Calculated properties

1. electron-attachment-induced cleavage of vapor-phase CF2ICF2I into neutral CF2ICFI and the atomic fluorine anion, parent molecule: tetrafluoro-1,2-diiodoethane: PBE0-D3(BJ)//ωB97X-D3(BJ) (remark: not checked against measurements) thermodynamic threshold energy at 0 K 1.40 eV
2. SiFI2 adsorbed on Si-terminated MnP-type RhSi(011) (axes b < a < c): rev-vdW-DF2 (remark: some starts fell apart, so it may be short-lived) adsorbate net charge from Bader charge analysis -0.04 e, ΔWF on adsorption, 1.58 nm² per adsorbate 0.03 eV, highest-frequency harmonic mode of the adsorbate 813 cm⁻¹
3. seventh transition state in the aqueous cleavage of the Si-N bond of Si(OSiH3)(NH2)2-NHSiH3 (a cluster model of silicon oxynitride) by water (helped by H3PO4), 3 further explicit waters, etchant at 1 mol/L, associative path; at this point: H transfer: B3LYP-D4/C-PCM silicon–nitrogen separation along the bond to the leaving group 1.963 Å, imaginary frequency (absolute value) 652 cm⁻¹
4. amorphous In-Ga-Zn-O (In:Ga:Zn = 1:4:1), O atom (of a hydroxyl; neighbours In at 2.16 Å (which has 6 O), In at 2.45 Å (6 O); H at 0.970 Å; 0.97 Å from the defect) at interstitial H (charge +1; as a hydroxyl; nearest metals In at 2.5 Å, In at 2.7 Å, Ga at 3.0 Å, In at 3.2 Å and In at 3.3 Å): LAK ΔSCF on r²SCAN geometries (remark: a learned potential made the glass; without the cell's charged background, about 0.2 eV higher per unit of positive charge) core-electron binding energy shift ΔCEBE of O 1s from the O mean in the defect-free film 0.73 eV